When the wet-etch step in which aqueous OH⁻ breaks the In-N bond of the InN cluster model In(OH)F(H2O)-NHIn(OH)2(H2O) (3 additional explicit water molecules, 1 M etchant, hydrolysis) is calculated with PBE0-D3(BJ)/SMD//B3LYP-D4 (remark: this method missed its lab check; the metal has fewer neighbors than in many solids, so may react far more easily than its film; the metal may hold too few waters; ωB97M-V's barriers on metals are below measured ones; forms with a further bridge, which can be much lower, were left out), the Gibbs energy barrier at 25 °C (largest rise from the reactants or any minimum reached first) is 58.3 kJ/mol and the log10 of the Eyring rate per bond in s⁻¹ (25 °C, 1 mol/L of etchant) is 2.6.